Within PBEsol ΔSCF on r2SCAN+rVV10 geometries, a C atom (in C8H20N2Si; bonded to 3 H and C; C-C 1.52 Å; one of 3 alike) of reacted SiH2(NHtBu)2 (split into C8H21N2Si (on Ru) and H (on Ru)) on pristine Ru(0001) (coverage 0.63 per nm²) (remark: its lab check passed, but had no case like this; other products may be lower) is found to have a core-level C 1s binding energy (from the Fermi level, calibrated to one measured line) of 284.35 eV.